Calculated properties

[PBE0] alpha-quartz GeO₂, defect pair of an Al-for-Ge substitution and an Y-for-Ge substitution (remark: Al_Ge–Y_Ge can rearrange into a lower defect): (0/-) thermodynamic transition level above the valence band edge = 3.20 eV, (-/2-) thermodynamic transition level above the valence band edge = 3.44 eV
[r2SCAN+rVV10 with HSE06 band edges] 3R-WSe₂, Se vacancy, 3a site (0, 0, 0.25), most favorable growth conditions for the defect: ΔE_f(q = 0) with the Fermi energy at the VBM = 2.13 eV, ΔE_f(q = -1) with the Fermi energy at the VBM = 3.23 eV, ΔE_f(q = -2) with the Fermi energy at the VBM = 4.79 eV
[r2SCAN] monoclinic LiAlCl₄(100) surface (P2₁/c, no. 14), terminated by Cl over Cl and Al, from the bulk band edges: E_vac − E_CBM = 2.57 eV
[r2SCAN] alpha-quartz SiO₂ (P3₂21, no. 154), defect pair of an Al-for-Si substitution and an O vacancy: (+/-) thermodynamic transition level above the valence band edge = 3.02 eV
[r2SCAN+rVV10] hexagonal Sb₂Te(01-11) surface (P-3m1, no. 164), terminated by a half-occupied layer of Te over Sb: directionally averaged tensile surface stress = 0.8 N/m
[r2SCAN] Cu2GaAlSe4 (I-4), (001) surface, ending in half a plane of CuGa over 2 Se, from the bulk band edges: valence band maximum below the vacuum level = 5.19 eV
[HSE06] monoclinic HfGeBr₆ (C2/m, no. 12): calculated E_g (1L) = 3.27 eV
[r2SCAN] beta-SiC, defect pair of C on the Si site and a H interstitial: (+/0) thermodynamic transition level above the valence band edge = 1.07 eV